First-principles data

At the HSE06 level, interstitial O₂ in a-InGaZnO with In:Ga:Zn = 2:1:1 (remark: a learned potential made the glass; not checked against measurements, and a related check on crystals missed) shows a standard deviation over sites beside voids of the transition level (0/-2) of 0.29 eV, a standard deviation over sites beside voids of the transition level (0/-1) of 0.33 eV and a standard deviation over sites beside voids of the transition level (-1/-2) of 0.39 eV.

According to harmonic transition-state theory on r2SCAN+rVV10//rev-vdW-DF2, the reaction acac* + O* → CH3C(O)CHC(CH2)O* + OH* on Pt(111) (acac: acetylacetonate) (remark: the same calculation in rev-vdW-DF2 missed its lab check on barriers; the barrier may be too low, as DFT didn't follow the whole path) has a log10 of the forward rate constant in s⁻¹ (200 °C, per site at unit coverages) of 3.6, a log10 of the forward rate constant in s⁻¹ (300 °C, per site at unit coverages) of 5.3, a log10 of the forward rate constant in s⁻¹ (400 °C, per site at unit coverages) of 6.4 and a log10 of the backward rate constant in s⁻¹ (300 °C, per site at unit coverages) of 2.4.

According to r2SCAN+rVV10, an isolated slab with 8 metal-atom layers built from bulk ferroelectric Pca21 HfO₂ in the (011) orientation (polarization axis c, -3% applied biaxial strain, 1 OH⁻ bound to the positively poled surface and as many H⁺ to the negatively poled one per 35 Å² cell) (remark: not checked against measurements; it may have no barrier to the lower form; only metastable) has a polar displacement in the film's middle as a share of the bulk's (along the bulk's direction) of 105 %, a polar displacement of the cations relative to the anions in the film's middle (in-plane magnitude) of 0.215 Å and a polar displacement of the cations relative to the anions in the film's middle (toward the positive face) of 0.236 Å.

At the ωB97M-V//ωB97X-D3(BJ) level, SbO(OH)⁻ formation by gas-phase elimination of atomic O from SbO₂(OH)⁻ (remark: not checked against measurements) shows a dissociation energy at 0 K of 3.76 eV.